First-principles data

Within PET-MAD corrected by r2SCAN+U, by classical dynamics, In2Ba2O5 [#62] is found to have a log10 of O's tracer diffusion coefficient (or its upper limit) at 1200 K with 2% of its sites empty, in dynamics under a potential corrected by DFT of -6.14 cm²/s and a log ionic conductivity of O (or its upper limit) at 1200 K with 2% of its sites empty of -0.78 log₁₀ of S/cm. Within PET-MAD corrected by r2SCAN, by classical dynamics, Bi4La2O9 [#1] (element: O, temperature: 1200, vacancies: 2) is found to have a log10 of O's tracer diffusion coefficient (or its upper limit) at 1200 K with 2% of its sites empty, in dynamics under a potential corrected by DFT of -5.28 cm²/s, a log ionic conductivity of O (or its upper limit) at 1200 K with 2% of its sites empty of 0.16 log₁₀ of S/cm and an activation energy of O's diffusion with 2% of its sites empty, in dynamics under a potential corrected by DFT of 0.43 eV. LaBi2O4Cl [P4/mmm] (element: O, temperature: 1200, vacancies: 2) was studied in PET-MAD corrected by r2SCAN, by classical dynamics, where its log10 of O's tracer diffusion coefficient (or its upper limit) at 1200 K with 2% of its sites empty, in dynamics under a potential corrected by DFT equals -5.55 cm²/s, its log ionic conductivity of O (or its upper limit) at 1200 K with 2% of its sites empty equals 0.07 log₁₀ of S/cm and its activation energy of O's diffusion with 2% of its sites empty, in dynamics under a potential corrected by DFT equals 0.28 eV. TaAgO3 [#167] (element: O, temperature: 1200, vacancies: 2) was studied in PET-MAD corrected by r2SCAN+U, by classical dynamics, where its log10 of O's tracer diffusion coefficient (or its upper limit) at 1200 K with 2% of its sites empty, in dynamics under a potential corrected by DFT equals -7.24 cm²/s, its log ionic conductivity of O (or its upper limit) at 1200 K with 2% of its sites empty equals -1.73 log₁₀ of S/cm and its activation energy of O's diffusion with 2% of its sites empty, in dynamics under a potential corrected by DFT equals 0.75 eV. Within PET-MAD corrected by r2SCAN+U, by classical dynamics, MgBiLaGeO6 [#146] (element: O, temperature: 1200, vacancies: 2) is found to have a log10 of O's tracer diffusion coefficient (or its upper limit) at 1200 K with 2% of its sites empty, in dynamics under a potential corrected by DFT of -6.19 cm²/s, a log ionic conductivity of O (or its upper limit) at 1200 K with 2% of its sites empty of -0.64 log₁₀ of S/cm and an activation energy of O's diffusion with 2% of its sites empty, in dynamics under a potential corrected by DFT of 0.43 eV.